Simulation summary

epsilon-Ti₂N, (001) biaxial strain, ε = -2.4% | optB88-vdW | theoretical Eg: 0.00 eV